Simulation summary

Within ωB97M-V//PBE0-D3(BJ), the gas-phase reaction Co(acac)3 + NH3 → Co(NH2)(acac)2 + Hacac (acac: acetylacetonato) (remark: not checked against measurements; a ground state's spin is unsure) is found to have a reaction enthalpy at 298 K of 142.5 kJ/mol, a Gibbs energy of reaction at 298 K and 1 bar of 114 kJ/mol, a Gibbs energy of reaction at 500 K and 1 bar of 93 kJ/mol and a Gibbs energy of reaction at 700 K and 1 bar of 71 kJ/mol.
An ordered monolayer of the amine C4H11N (R-NH2 → RNH2*, R = butyl) on adsorbate-free W(110) surface was studied in rev-vdW-DF2 (remark: this kind of calculation missed its lab check), where its packing density with the lowest energy per molecule (out of 3.54, 4.04 and 4.72) equals 3.54 molecules/nm².
An O atom (neighbours Zn at 2.02 Å (which has 3 O), Zn at 2.03 Å (5 O), In at 2.06 Å (5 O), In at 2.15 Å (5 O); 2.67 Å from the defect) at an O vacancy (charge 0; the missing O was bonded to 3 In and 1 Zn; nearest metals Zn at 1.8 Å, In at 2.0 Å, In at 2.5 Å, In at 2.7 Å and Zn at 2.8 Å) in amorphous indium-zinc oxide (1:1 In:Zn) was studied in HSE06 ΔSCF on r2SCAN geometries (remark: not checked against measurements; a learned potential made the glass), where its core-level O 1s binding-energy shift (relative to its element's mean in the defect-free film) equals 0.21 eV.
1212-type TlSr2CaCu2O7 (r2SCAN-optimized geometry) was studied in LAK, where its ballistic conductance per area (across the (001) plane) equals 0.0243 ×10¹⁵ S/m², its ballistic conductance per area (across the (100) plane) equals 0.250 ×10¹⁵ S/m², its ballistic conductance per area (across the (110) plane) equals 0.241 ×10¹⁵ S/m², its ballistic conductance per area (across the (101) plane) equals 0.240 ×10¹⁵ S/m² and its ballistic conductance per area (across the (111) plane) equals 0.236 ×10¹⁵ S/m².
Within ωB97M(2)//PBE0-D3(BJ), the gas-phase reaction CrCp(CO)2(NO) → Cr(CO)2(NO) + Cp (remark: not checked against measurements; the functionals disagree widely; far from the other functionals) is found to have a bond dissociation enthalpy at 298 K of 651.4 kJ/mol.
Within transition-state theory on r2SCAN+rVV10, the reaction [CH3O3S]* + MoCl5 → Cl* + [CH3O3S]MoCl4 at a full inhibitor layer of methanesulfonic acid (bound by MeSO3H + NH2* → CH3SO3* + NH3; 3.4 per nm²) on amorphous Si3N4 with 4.3 NH2 and 4.3 NH per 100 Å² of surface (surface cell area 1.16 nm², p = 10 Pa) (remark: not checked against measurements; its edge-sharing tetrahedra may be unusually reactive; one patch of a glass that a learned potential made; the slab has a lower form; with estimated vibrations) is found to have a log10 of the net rate per site in s⁻¹, ignoring competing reactions (250 °C) of -16.5, a log10 of the net rate per site in s⁻¹, ignoring competing reactions (400 °C) of -13.3 and a log10 of the net rate per site in s⁻¹, ignoring competing reactions (550 °C) of -11.2.
Within B3LYP-D4/C-PCM with no outer waters, Ce(OH)3(H2O)4⁺ (aq) (pentagonal bipyramidal, S = 0) is found to have a O-H bond length of the most positive H of 0.971 Å, a zero-point energy of 337.5 kJ/mol and a coordination number of Ce of 7.
The etch step (*O)3Si(CH3) + H2O(g) → (*O)2Si(CH3)(OH) + *OH (H2O breaking the Si-O back bond) on a-SiO2 surface at a coverage of 4.1 Si-CH3 nm⁻² (scission of the 1.66 Å bond at the Si with starting bonds Si-O 1.61, 1.64, 1.66 Å and Si-C 1.84 Å, in-plane cell area 1.45 nm²) was studied in HSE06-D3(BJ)//r2SCAN+rVV10 (remark: may include the release of crowding strain; one patch of a glass that a learned potential made; one site of one small amorphous model), where its calculated gap of the thin slab with its surface states (with the products adsorbed) equals 6.63 eV.
Within r2SCAN, Y-substituted polar orthorhombic HfO2 with Y on 6.25% of cation sites and 1.56% of the O sites vacant to compensate it ((111) film, biaxial strain ε = -2%, one quasi-random cation arrangement in a Hf30Y2O63 cell) (remark: not checked against measurements) is found to have a lattice constant a of 5.209 Å, a lattice constant b of 5.012 Å and a lattice constant c of 5.067 Å.
An In atom (bonded to 5 O at 2.01 to 2.23 Å) in amorphous InGaZnO4 of low density (5.24 g/cm³) (defect-free, quenched sample 3) was studied in HSE06 on r2SCAN geometries (remark: such values missed their lab check, which had only other elements; a learned potential made the glass), where its quadrupole coupling C_Q of ¹¹⁵In equals -370 MHz.
Within transition-state theory on HSE06-D3(BJ)//r2SCAN+rVV10 with a ωB97M-V cluster correction, the reaction H(g) + CH3* → CH2* + H2(g) (abstraction by a radical) at a surface C atom on diamond (111) (H-terminated apart from the reacting site) (C-H at a neighbouring site, 0.88 nm² periodic surface cell) (remark: r2SCAN+rVV10 missed its lab check on barriers) is found to have a log10 of the rate of crossing the barrier in s⁻¹ (from the gas at 1 Torr, per free site, 700 °C) of 2.8, a log10 of the rate of crossing the barrier in s⁻¹ (from the gas at 1 Torr, per free site, 900 °C) of 3.2 and a log10 of the rate of crossing the barrier in s⁻¹ (from the gas at 1 Torr, per free site, 1100 °C) of 3.5.
The reaction O-H* + Hf(MeCp)2Me2 → O-Hf(MeCp)2Me* + CH4 (Hf(MeCp)2Me2 = dimethylbis(methylcyclopentadienyl)hafnium) at a full inhibitor layer of butanethiol (bound by BuSH + OH* → C4H9S* + H2O; 3.3 per nm²) on amorphous HfO2 with 6.7 OH per nm² (1.19 nm² cell, gas at 10 Pa) was studied in transition-state theory on ωB97M-V//r2SCAN+rVV10 (remark: not checked against measurements; a surface atom is drawn up, over an unknown barrier; an unconfirmed saddle; one patch of a glass that a learned potential made; with estimated vibrations), where its log10 of the rate constant of the reaction from the adsorbed state in s⁻¹ (250 °C) equals -10.8.
Within r2SCAN+rVV10, Ni adatom on free-standing 1L 1H-MoSe2 with a MoSe6 nanopore (one Mo and all six Se bonded to it absent) (remark: this method missed its lab check; includes a lasting relaxation of the sheet; the empty opening is metastable) is found to have a binding energy (at its deepest site, against the free atom, positive if bound) of 5.64 eV, an energy relative to bulk Ni (at its deepest site) of -0.79 eV and an energy relative to an adatom on the pristine sheet (at its deepest site) of -2.79 eV.
Within r2SCAN, an N vacancy near the interface of Si3N4 on the polar faces of Al0.25Ga0.75N (3.3 Å into the Al0.25Ga0.75N from interface 2, the N face, (000-1), of Al0.25Ga0.75N against Si3N4, at a site bonded to 1 Al + 3 Ga, Fermi level at the VBM of Al0.25Ga0.75N, against N2 molecules) (remark: one site in one model; not checked against measurements) is found to have a formation energy (charge +2) of 1.46 eV, a formation energy (charge +1) of 1.75 eV, a formation energy (charge 0) of 4.35 eV and a formation energy (charge -1) of 6.45 eV.
Within (RPA+rSE)@PBEsol//r2SCAN+rVV10, the reaction HCl(g) → HCl(surface, split or whole) on hydroxylated wurtzite ZnO(0001) with 5.6 nm⁻² bridging OH, dosed to an adsorbed HCl coverage of 1.8 nm⁻² (lateral cell area of 1.08 nm²) (remark: not checked against measurements; a rebuilt layer, which a real surface needn't reach; the polar slab has an unscreened field) is found to have a mean reaction energy (from zero up to this coverage) of -2.11 eV.
Within HSE06, an As dangling bond (backed by one As, one Ga and one In) with added OH near the interface of Al2O3 on As-terminated In0.5Ga0.5As(001) (depth 0.9 Å in the In0.5Ga0.5As, upper As-terminated (001) face against Al2O3, interface 1) (remark: one site in one model; one charge is only metastable; a lower structure may be missing; the passivant also bonds to other atoms; the passivant doesn't stay bonded at the defect; the defect moves or rebonds away from this site; a nearby site is lower; a lower state of another sort isn't counted; this method missed its lab check) is found to have a transition level above valence band of In0.5Ga0.5As (0/-1) of -0.19 eV.
Within ωB97M-V on a saddle from the learned potential OrbMol-v2, the gas-phase insertion reaction of SiF2 with HfCl4 giving Hf(SiClF2)Cl3 (remark: not checked against measurements; DFT didn't confirm this saddle) is found to have a transition-state electronic energy relative to the separated reactants (singlet path, step 2 of 2) of -20.5 kJ/mol.
P2 adsorbed on the Al-terminated (110) surface of γ-TiAl was studied in rev-vdW-DF2, where its net Bader charge on the adsorbate equals -2.69 e, its work function change on adsorption (one adsorbate per 1.37 nm²) equals 0.11 eV and its highest harmonic wavenumber of the adsorbate equals 305 cm-1.
Mo(B) in cubic BN was studied in HSE06 (remark: less sure for a partly filled d or f shell; the host's gap may be too narrow), where its transition level above valence band (+2/+1) equals 0.53 eV, its transition level below conduction band (+2/+1) equals 5.26 eV, its transition level above valence band (+1/0) equals 3.71 eV, its transition level below conduction band (+1/0) equals 2.08 eV, its transition level above valence band (0/-1) equals 5.33 eV and its transition level below conduction band (0/-1) equals 0.46 eV.
Within r2SCAN molecular dynamics, the recoil ejection of Si from the surface of Si(111), with one CH3 on each top Si atom (kick along the outward normal to the Si atom, which has 4 Si-Si bonds to the surface and lies 3.09 Å below the highest atom, 1.15 nm² cell at 0 K, one trajectory after a recoil of 16.5 eV) is found to have a kinetic energy of the Si along the normal (at 49.76 fs) of 2.21 eV, a kinetic energy of the Si along the normal (at 64.76 fs) of 1.17 eV, a kinetic energy of the Si along the normal (at 87.26 fs) of 0.26 eV, a kinetic energy of the Si along the normal (at 211.76 fs) of 0.26 eV and a kinetic energy of the Si along the normal (at 247.76 fs) of 0.25 eV.
A V(Si)-F(O) pair in sinoite (Si2N2O) (charge -2, spin 1/2, about C1 symmetry, nucleus: N with 2 Si at 1.62 Å, 3.11 Å from the atom with the most spin) was studied in DD-PBE0 on HSE06 geometries, where its isotropic ¹⁴N hyperfine coupling a equals 7.72 MHz, its axial ¹⁴N hyperfine coupling b (A∥ = a + 2b) equals 1.39 MHz and its net spin on the atom (in its Voronoi cell) equals 0.026 electrons.
Within r2SCAN, heavily La-doped In2O3 (Ia-3) with 3.12% substitution on the In sublattice (9.5×10²⁰ cm⁻³) (neutral dopant in a periodic supercell, site coordinated by 6 O, undoped r2SCAN lattice parameters, site symmetry 2, without SOC) (remark: not checked against measurements; another form is close in energy, and other methods may prefer it) is found to have a shift on doping of the lowest level into which the valence band edge splits of -0.078 eV, a spectral weight of the lowest level into which the valence band edge splits of 12 %, a shift on doping of the second-lowest level into which the valence band edge splits of -0.007 eV and a spectral weight of the second-lowest level into which the valence band edge splits of 83 %.
Within PBEsol, ZrO2 (polar orthorhombic, No. 29) doped with Y and Nb on 12.5% and 12.5% of the cation sites respectively (σ = 0, Zr24Y4Nb4O64 SQS (one configuration), monodomain, direction 1 = longest axis, direction 3 = +P defined from the fluorite structure) (remark: not checked against measurements) is found to have an elastic constant C44 of 76 GPa, an elastic constant C55 of 74 GPa and an elastic constant C66 of 111 GPa.
Within scalar-relativistic r2SCAN, an isolated pair of neutral Fe and Rh atoms (lowest electronic state found, positive if the Rh end is positive) is found to have a dipole moment (0.25 Å apart) of -2.12 D, a dipole moment (0.3 Å apart) of 0.02 D, a dipole moment (0.35 Å apart) of 1.54 D, a dipole moment (0.4 Å apart) of 1.43 D, a dipole moment (0.45 Å apart) of 1.59 D and a dipole moment (0.5 Å apart) of 2.46 D.